Formula & Case & Theory & Remark & Result \\
\hline
amorphous In-Ga-Zn-O (In:Ga:Zn = 2:1:3) & In atom (bonded to 5 O; 3.55 Å from the defect) at an O vacancy holding one H (charge -1; as H on metal; the missing O was bonded to 1 In and 3 Zn; nearest metals Zn at 2.0 Å, Zn at 2.2 Å, In at 2.2 Å, Zn at 2.4 Å and Zn at 3.2 Å) & HSE06 on r2SCAN geometries & such values missed their lab check, which had only other elements; a learned potential made the glass; it may ionize in a larger cell; metals trap two of the electrons, and in HSE06 such forms are almost never as stable as charge +1 & ¹¹⁵In C_Q 149 MHz \\
a-In-Zn-O (cation ratio In:Zn = 1:1) & In atom (bonded to 6 O; 3.33 Å from the defect) at an O vacancy holding two H (charge 0; as two H on metals; the missing O was bonded to 3 In and 1 Zn; nearest metals Zn at 1.9 Å, In at 2.1 Å, In at 2.2 Å, In at 2.8 Å and In at 3.0 Å) & HSE06 on r2SCAN geometries & such values missed their lab check, which had only other elements; a learned potential made the glass & ¹¹⁵In C_Q 250 MHz \\
a-In-Ga-O (cation ratio In:Ga = 1:1) & In atom (bonded to 6 O and 1 H; to 6 O without the defect; 2.30 Å from the defect) at interstitial H (charge -1; as H on metal; nearest metals Ga at 1.8 Å, In at 2.1 Å, In at 2.3 Å, In at 3.0 Å and Ga at 3.3 Å) & r2SCAN meta-GGA & such values missed their lab check, which had only other elements; a learned potential made the glass; usually not the lowest form at this charge & ¹¹⁵In C_Q -193 MHz; asymmetry parameter of the nuclear quadrupole interaction 0.33 \\
amorphous In-Ga-Zn-O (In:Ga:Zn = 4:2:3) & In atom (bonded to 6 O; 3.83 Å from the defect) at an O vacancy with one H 3.4 Å away (charge -1; as H on metal; the missing O was bonded to 1 In, 1 Ga and 2 Zn; the metals nearest to the vacant site are In at 1.4 Å, In at 2.1 Å, In at 2.1 Å, Zn at 3.0 Å and Ga at 3.4 Å) & HSE06 on r2SCAN geometries & such values missed their lab check, which had only other elements; a learned potential made the glass; metals trap two of the electrons, and in HSE06 such forms are almost never as stable as charge +1 & ¹¹⁵In C_Q -291 MHz \\
amorphous In-Ga-Zn-O (In:Ga:Zn = 3:1:2) & In atom (bonded to 6 O and 1 H; to 6 O without the defect; 2.35 Å from the defect) at interstitial H (charge -1; as H on metal; nearest metals Ga at 1.7 Å, In at 1.9 Å, In at 2.3 Å, Zn at 3.2 Å and Ga at 3.5 Å) & r2SCAN meta-GGA & such values missed their lab check, which had only other elements; a learned potential made the glass; usually not the lowest form at this charge & ¹¹⁵In C_Q -173 MHz; asymmetry parameter of the nuclear quadrupole interaction 0.87 \\
a-In-Ga-O (cation ratio In:Ga = 2:1) & In atom (bonded to 5 O at 2.08 to 2.16 Å), defect-free, quenched sample 5 & HSE06 on r2SCAN geometries & such values missed their lab check, which had only other elements; a learned potential made the glass & ¹¹⁵In C_Q -64 MHz \\
a-In-Zn-O (cation ratio In:Zn = 1:3) & In atom (bonded to 5 O; 3.65 Å from the defect) at an O vacancy holding one H (charge +1; as H on metal; the missing O was bonded to 4 Zn; nearest metals Zn at 1.9 Å, Zn at 2.0 Å, Zn at 2.1 Å, Zn at 2.7 Å and Zn at 3.4 Å) & r2SCAN meta-GGA & such values missed their lab check, which had only other elements; a learned potential made the glass & ¹¹⁵In C_Q -130 MHz; asymmetry parameter of the nuclear quadrupole interaction 0.60 \\
a-In-Ga-O (cation ratio In:Ga = 1:2) & In atom (bonded to 5 O; 2.87 Å from the defect) at interstitial H (charge +1; as a hydroxyl; nearest metals Ga at 2.5 Å, In at 2.6 Å, Ga at 2.6 Å, In at 2.7 Å and In at 2.9 Å) & LAK on r2SCAN geometries & such values missed their lab check, which had only other elements; a learned potential made the glass & ¹¹⁵In C_Q 218 MHz \\
amorphous In-Ga-Zn-O (In:Ga:Zn = 4:1:1) & In atom (neighbours O at 2.05, 2.07, 2.16, 2.19 and 2.29 Å; nearest metal In at 3.16 Å; 1.97 Å from the defect) at an O vacancy (charge +2; the missing O was bonded to 4 In; nearest metals In at 2.0 Å, In at 2.3 Å, In at 2.5 Å, In at 2.6 Å and In at 3.1 Å) & r2SCAN meta-GGA & such values missed their lab check, which had only other elements; a learned potential made the glass; includes a lasting rearrangement of the glass & ¹¹⁵In C_Q -220 MHz; asymmetry parameter of the nuclear quadrupole interaction 0.26 \\
amorphous-phase In₂O₃ & In atom (bonded to 6 O; 3.95 Å from the defect) at an O vacancy with one H 2.6 Å away (charge -1; as H on metal; the missing O was bonded to 4 In; the metals nearest to the vacant site are In at 1.8 Å, In at 2.1 Å, In at 2.3 Å, In at 3.0 Å and In at 3.9 Å) & HSE06 on r2SCAN geometries & such values missed their lab check, which had only other elements; a learned potential made the glass; it may ionize in a larger cell; metals trap two of the electrons, and in HSE06 such forms are almost never as stable as charge +1 & ¹¹⁵In C_Q -146 MHz \\
a-In-Ga-O (cation ratio In:Ga = 3:1) & In atom (bonded to 6 O at 2.07 to 2.43 Å), defect-free, quenched sample 5 & r2SCAN meta-GGA & such values missed their lab check, which had only other elements; a learned potential made the glass & ¹¹⁵In C_Q 344 MHz; asymmetry parameter of the nuclear quadrupole interaction 0.73 \\
amorphous In-Ga-Zn-O (In:Ga:Zn = 1:1:2) & In atom (with a share of the trapped electrons; neighbours O at 2.17, 2.20 and 2.36 Å; nearest metal Zn at 2.91 Å; 2.06 Å from the defect) at an O vacancy holding one H (charge -1; as H on metal; the missing O was bonded to 2 In and 2 Zn; nearest metals Zn at 1.7 Å, Zn at 2.0 Å, In at 2.1 Å, In at 2.1 Å and In at 3.1 Å) & HSE06 on r2SCAN geometries & such values missed their lab check, which had only other elements; a learned potential made the glass; it may ionize in a larger cell; metals trap two of the electrons, and in HSE06 such forms are almost never as stable as charge +1 & ¹¹⁵In C_Q -353 MHz; asymmetry parameter of the nuclear quadrupole interaction 0.46 \\